Simulation summary

According to r²SCAN, Mo3CrC4 (Imm2) has a formation energy of -0.09 eV/atom. According to PET-OMAD-S (machine-learned potential), V3W2Mo3 (Immm) has a formation energy of -0.10 eV/atom.